Calculated properties

## amorphous HfO2 with 6.7 OH/nm², tris(methylcyclopentadienyl)yttrium adsorbed, surface cell area 1.19 nm²
transition-state theory on ωB97M-V//r²SCAN+rVV10 results
remark: not checked against measurements; crowded by its periodic images; one patch of a glass that a learned potential made
Arrhenius desorption activation energy of the intact molecule at 250 °C: 1.58 eV
log10 k_des (k_des in s⁻¹) for desorption of the intact molecule at 150 °C: 0.9
log10 k_des (k_des in s⁻¹) for desorption of the intact molecule at 250 °C: 4.5
log10 k_des (k_des in s⁻¹) for desorption of the intact molecule at 350 °C: 6.9
log10 k_des (k_des in s⁻¹) for desorption of the intact molecule at 450 °C: 8.6

## bare W(110), AlCl3 adsorbed on a full inhibitor layer of butanethiol (bound by BuSH → C4H9S* + ½ H2; 6.1 per nm²), less one molecule per cell,, 1.48 nm² cell
transition-state theory on optB88-vdW//r²SCAN+rVV10 results
remark: not checked against measurements; it binds more strongly between the inhibitors; the reference layer relaxed to a lower form; with estimated vibrations
Arrhenius desorption activation energy of the intact molecule at 250 °C: 0.46 eV
log10 k_des (k_des in s⁻¹) for desorption of the intact molecule at 150 °C: 10.6
log10 k_des (k_des in s⁻¹) for desorption of the intact molecule at 250 °C: 11.7
log10 k_des (k_des in s⁻¹) for desorption of the intact molecule at 350 °C: 12.3